Computed values

| Formula | Space group | Case | Functional | Result |
|---|---|---|---|---|
| Cs3Ba2NpS6 | C2/m, monoclinic | - | r²SCAN+rVV10 | electron mass (along a) 2.5 m_e; electron mass (along b) 36 m_e; electron mass (normal to the ab plane) 47 m_e |
| ZrMn3Pt12 | P4/mmm, tetragonal | - | DFT-r2SCAN | states at the Fermi level per eV per atom of its element (Zr 4d) 0.23; states at the Fermi level per eV per atom of its element (Mn 3d) 0.19; states at the Fermi level per eV per atom of its element (Pt 5d) 0.74 |
| VCl2·2H2O | C2/m, monoclinic | - | r²SCAN+U+rVV10 | nearest neighbours (O–H) 0.97 Å; nearest neighbours (V–O) 2.11 Å; nearest neighbours (H–Cl) 2.22 Å |
| RbMgMoCl6 | P312, trigonal | - | r²SCAN+U+rVV10 | field gradient Vzz (Cl) 9.28 ×10²¹ V/m²; field gradient's asymmetry (Cl) 0.85; quadrupole coupling size (Cl) 18.3 MHz; highest NQR line (Cl) 10.2 MHz |
| CsLiReCl6 | P312, trigonal | - | r²SCAN+rVV10 | nearest neighbours (Re–Cl) 2.36 Å; nearest neighbours (Li–Cl) 2.53 Å; nearest neighbours (Cs–Cl) 3.41 Å |
| LaHf2Rh2 | I4/mmm, tetragonal | - | DFT-r2SCAN | colour CIELAB (L*) 76; colour CIELAB (a*) 1; colour CIELAB (b*) 3; colour CIELAB (C*) 3 |
| half-Heusler HfIrSb | - | - | DFT-r2SCAN | formation energy -1.04 eV/atom |
| NiPt2Sn4 | C2/m, monoclinic | - | DFT-r2SCAN | nearest neighbours (Ni–Sn) 2.62 Å; nearest neighbours (Pt–Sn) 2.68 Å |
| CaBiFeO5 | P21/c, monoclinic | - | r²SCAN+U | electron mass (along b) 0.51 m_e; electron mass (at 7° from [10−1]) 0.82 m_e; electron mass (at 22° from the normal to the bc plane) 1.0 m_e |
| K6SnI8 | Fm-3m, cubic | - | r²SCAN+rVV10 shifted to the HSE06 gap | onset of direct absorption at 10 per μm 3.83 eV; direct absorption at 589 nm 0.00 per μm; efficiency of an ideal solar cell 0.5 μm thick by direct absorption 0.3 % |
| SnSb4Se7 | P21/m, monoclinic | - | DFT-HSE06 | calculated least direct gap 0.98 eV; calculated band gap with spin-orbit coupling 0.66 eV; calculated least direct gap with spin-orbit coupling 0.91 eV |
| WRuAl | Cmcm | - | DFT-r2SCAN | mean Bader charge (W) -0.08 e; mean Bader charge (Ru) -1.86 e; mean Bader charge (Al) 1.94 e |
| Hf3Ge | P42/n, tetragonal | - | DFT-r2SCAN | nearest neighbours (Hf–Ge) 2.75 Å |
| Na3Sr(BO3)2 | P-3m1 | - | DFT-r2SCAN | calculated band gap 0.00 eV |
| Pd2Ag5Au4 | P2/m, monoclinic | - | DFT-r2SCAN | nearest neighbours (Pd–Pd) 2.67 Å; nearest neighbours (Pd–Ag) 2.74 Å; nearest neighbours (Pd–Au) 2.78 Å; nearest neighbours (Ag–Ag) 2.82 Å; nearest neighbours (Au–Au) 2.82 Å |
| C12H12Fe2O8S2 | P-1, triclinic | - | r²SCAN+rVV10 | electrons per atom (filled shells, Fe 3d) 6.9; band centre from the valence band top (filled shells, Fe 3d) -1.88 eV; electrons per atom (filled shells, H 1s) 0.7; band centre from the valence band top (filled shells, H 1s) -5.43 eV; electrons per atom (filled shells, C 2p) 2.5; band centre from the valence band top (filled shells, C 2p) -5.68 eV |
| Hf2VSe6 | C2/m, monoclinic | - | DFT-HSE06 | calculated band gap 0.00 eV |
| V5Cr4Ni | P4/mmm, tetragonal | - | DFT-r2SCAN | resistivity times mean free path along worst axis 15.9 ×10⁻¹⁶ Ω m²; spin polarisation of current -31 % |
| Ca2(Cl2)(SO4)2 | C2/m, monoclinic | - | DFT-r2SCAN | nearest neighbours (S–O) 1.46 Å; nearest neighbours (Cl–Cl) 1.98 Å; nearest neighbours (Ca–O) 2.26 Å |
| Nd2InGe2 | P4/mbm, tetragonal | - | DFT-r2SCAN | reflectance (450 nm) 53 %; reflectance (550 nm) 53 %; reflectance (633 nm) 56 %; reflectance (650 nm) 57 % |
| LaPdCuGa2 | I-4m2, tetragonal | - | DFT-r2SCAN | interband ε2 (3 eV) 7.1; interband ε2 (5 eV) 8.5 |
| KCO2N3 | P21/c, monoclinic | - | DFT-r2SCAN | elastic constant (C44) 9.0 GPa; elastic constant (C55) 11.8 GPa; elastic constant (C66) 10.4 GPa; elastic constant (C15) 5.7 GPa; elastic constant (C25) -1.9 GPa; elastic constant (C35) 3.0 GPa |
| Ca2YInO | P4/mmm, tetragonal | - | DFT-r2SCAN | volume 22.3 Å³/atom |
| Sr2Au2Ge3 | Cmcm, orthorhombic | - | DFT-r2SCAN | states at the Fermi level per eV per atom of its element (Sr 4d) 0.25; states at the Fermi level per eV per atom of its element (Au 5d) 0.11; states at the Fermi level per eV per atom of its element (Ge 4s) 0.033; states at the Fermi level per eV per atom of its element (Ge 4p) 0.34 |
| Y5MgAl3 | P63/mcm, hexagonal | - | DFT-r2SCAN | unscreened plasma energy of free electrons 2.13 eV; least unscreened plasma energy over polarisations 1.81 eV; lowest plasmon 12.94 eV; plasmonic quality −ε1/ε2 at 633 nm 0.11; sunlight absorbed by an opaque piece 45 %; daylight through a 10 nm film 34 % |
| Ca5Ir2Zn5 | C2/m, monoclinic | recoil-free γ-ray resonance absorption by iridium-193 | DFT-r2SCAN | isomer shift against Ir metal (Ir) 1.60 mm/s |
| Y3IrAg | Fmmm, orthorhombic | - | DFT-r2SCAN | interband ε2 (3 eV) 9.3; interband ε2 (5 eV) 8.0 |
| Hf2ZnAs | P21/m | - | DFT-r2SCAN | mean Bader basin volume (Hf) 15.6 Å³; mean Bader basin volume (Zn) 18.1 Å³; mean Bader basin volume (As) 22.1 Å³ |
| CuTi4S8 | R-3m, rhombohedral | - | DFT-r2SCAN | nearest neighbours (Ti–S) 2.42 Å; nearest neighbours (Cu–S) 2.51 Å |
| Rb2(AsF6)Br | C2/m, monoclinic | - | DFT-r2SCAN | quadrupole coupling size (As) 14.0 MHz; highest NQR line (As) 7.00 MHz; field gradient Vzz (Br) -5.04 ×10²¹ V/m²; field gradient's asymmetry (Br) 0.12; quadrupole coupling size (Br) 37.6 MHz; highest NQR line (Br) 18.9 MHz |
| Y6CN2S3 | C2/m, monoclinic | - | DFT-r2SCAN | width of hyperbolic range 0.00 eV; mean interband ε2 from 800 to 2500 nm 0.99 |
| Mg2Au5Ge | Cmmm, orthorhombic | - | DFT-r2SCAN | colour CIELAB (L*) 90; colour CIELAB (a*) 0.00; colour CIELAB (b*) 3; colour CIELAB (C*) 3 |